Simulation summary

According to ωB97X-D3(BJ), the gas-phase adduct of IrCl(CO)3 with N2H4 preceding protonolysis to Ir(NH2NH)(CO)3 and HCl (singlet) has an entropy at 298 K and 1 bar relative to the separated reactants of -155.8 J/(mol K) and a total Hirshfeld charge on the first reactant's atoms of -0.17 e.
At the optB88-vdW//r²SCAN+rVV10 level, tetrakis(dimethylamido)molybdenum adsorbed on a full inhibitor layer of acetylacetone (enol) (bound by Hacac → C5H7O2* + ½ H2; 3.4 per nm²) on pristine TiN(100) (1.78 nm² cell) (remark: not checked against measurements; its electronic state is in doubt) shows a molecular adsorption energy (negative if bound) of -0.75 eV.
At the transition-state theory on HSE06-D3(BJ)//r²SCAN+rVV10 level, the reaction O-Mg(C5H5)* + H2O → O-Mg(OH)* + CpH (co-reactant's ligand exchange; following O-H* + MgCp2 → O-Mg(C5H5)* + CpH; the grafted Mg is bonded to one O and one OH of the surface) on amorphous InGaZnO4 with 6.9 OH per nm² (1.16 nm² cell) (remark: r2SCAN+rVV10 missed its lab check on barriers; one patch of a glass that a learned potential made; the products lie above the transition state) shows a log10 of the rate of crossing the barrier in s⁻¹ (from the gas at 1 Torr, per free site, 200 °C) of 4.3, a log10 of the rate of crossing the barrier in s⁻¹ (from the gas at 1 Torr, per free site, 300 °C) of 3.9, a log10 of the rate of crossing the barrier in s⁻¹ (from the gas at 1 Torr, per free site, 400 °C) of 3.6, a log10 of the rate constant of crossing the barrier in s⁻¹ (from the adsorbed state, 100 °C) of 4.6, a log10 of the rate constant of crossing the barrier in s⁻¹ (from the adsorbed state, 200 °C) of 6.4 and a log10 of the rate constant of crossing the barrier in s⁻¹ (from the adsorbed state, 300 °C) of 7.6.
According to HSE06, Lu-doped wurtzite Al0.83Sc0.17N with Lu on 16.7% of cation sites (stress-free, one quasi-random Al32Sc8Lu8N48 cell) (remark: the same calculation in r2SCAN+rVV10 missed its lab check) has an electromechanical coupling kt² of 17.9 %.
At the HSE06 level, an O vacancy near the interface of SiO2 on the polar faces of GaN (5.9 Å into the amorphous SiO2 from interface 2, the N face, (000-1), of GaN against SiO2, at a site bonded to 2 Si) (remark: one site in one model) shows a net spin moment (charge state +2) of 0.00 μB and a shortest distance across the vacancy, Si-Si (charge state +2) of 5.32 Å.
According to optB88-vdW//rev-vdW-DF2, the decomposition of surface-bound CH2CHCHCH2O to surface-bound CH2CHCHCHO and hydrogen adatom on Ru(0001) (remark: not checked against measurements) has a reaction energy (each species adsorbed separately) of -0.34 eV.
According to r²SCAN+rVV10, the reaction Si-O + NH3 → Si-NH2 + H-O of one molecule with one Si-O bond in a-SiO2 (at one 1.65 Å bond picked for a low transition state and for a low product, with the attacked Si bonded to 4 O, and the leaving O to 2 Si at an angle of 157° to the bond) (remark: this method missed its lab check on reaction energies; a learned potential made the glass) has a reaction energy (from the free gas and the empty glass, negative if favourable) of -0.32 eV.
At the CCSD(T)//ωB97X-D3(BJ) level, the gas-phase dissociative ionization e⁻ + Ru(allyl)2 → Ru(allyl) + allyl⁺ + 2 e⁻ (remark: not checked against measurements; a ground state's spin is unsure) shows a thermochemical threshold energy at 0 K of 11.47 eV.
According to HSE06 on r²SCAN+rVV10 geometries, a 180° ferroelectric domain wall lying in the (10-10) plane of wurtzite Al0.667Sc0.167Ga0.167N (the zigzag inversion boundary IDB*, one random arrangement of 216 sites) (remark: not checked against measurements) has a wall energy of 203 mJ/m² and a mean barrier for the wall to move one step, held flat of 449 mJ/m².
At the optB88-vdW//rev-vdW-DF2 level, the reaction Rh(acac)* → Rh(CH3C(O)CHC(CH2)O)* + H* on Rh(111) (acac: acetylacetonate) (remark: the same calculation in rev-vdW-DF2 missed its lab check) shows an activation barrier from the adsorbed reactant of 0.46 eV.
According to CCSD(T) with measured sublimation enthalpies, the reaction MoHCp(CO)3(g) → Mo(s) + 5/2 C2H2(g) + 3 CO(g) + 1/2 H2(g) has a reaction enthalpy at 298 K of 5.90 eV.
According to ωB97M-V//ωB97X-D3(BJ), MoO2F2 + BCl3 → MoO(BCl2O)ClF2 (addition, gas phase) has a Eckart tunneling factor at the highest transition state (100 °C) of 1, a Eckart tunneling factor at the highest transition state (200 °C) of 1, a Eckart tunneling factor at the highest transition state (300 °C) of 1 and a Eckart tunneling factor at the highest transition state (400 °C) of 1.